Calculated properties

Task: estimate the PBE result for the (112̄0) face of AlGa₂Sb₃ (space group P3m1, trigonal) (t_film = 6.5 Å).
Answer: work function 4.66 eV

Q: What does PBE give for the (001) surface of ReSTe (space group F-43m) (10.2 Å film)?
A: The work function is 4.63 eV.

Q: What does WC give for the (010) surface of CoB (space group Pnma) (6.1 Å film)?
A: The work function is 5.27 eV.

Measurements on Rh (Fm-3m) find a work function of 4.65 eV.
Q: What does PBE give for the (0001) surface of hcp Rh (space group P63/mmc) (4.4 Å film)?
A: The work function is 5.15 eV.

Task: estimate the PBE result for the (100) surface of Hf2Zr2AuCu (space group C2/m) (5.6 Å film).
Answer: work function 3.81 eV

In the lab, NiSi2 (Fm-3m) shows a work function of 5.03 eV.
Task: estimate the PBE result for the (111) face of CaF2-type NiSi₂ (t_film = 9.3 Å).
Answer: work function 4.51 eV

Task: estimate the PBE result for a slab model of the (010) surface of WTa (~12 Å thick ({110} of the parent cubic lattice)).
Answer: work function 4.76 eV

Task: estimate the PBEsol result for the (100) surface of YNi2Si2 (space group I4/mmm) (5.9 Å film).
Answer: work function 4.19 eV

Q: What does vdW-DF-cx give for the (112̄0) face of WHfN₂ (space group P6̄m2, hexagonal) (t_film = 7.3 Å)?
A: The work function is 3.94 eV.

Task: estimate the LDA result for the (100) surface of TaTe4 (space group P4/mcc) (19.8 Å film).
Answer: work function 4.89 eV

Task: estimate the r²SCAN result for the (001) surface of AgCuSn (space group I4/mmm) (12.6 Å film).
Answer: work function 4.37 eV

Q: What does r²SCAN give for the (010) face of NiCoGe₂ (space group Pmc2₁, orthorhombic) (t_film = 11.7 Å)?
A: The work function is 4.40 eV.